Calculated properties

HSE03 gives the (101) surface of scheelite-type LiBiF4 (4.8 Å film) an E_vac − E_VBM of 8.03 eV.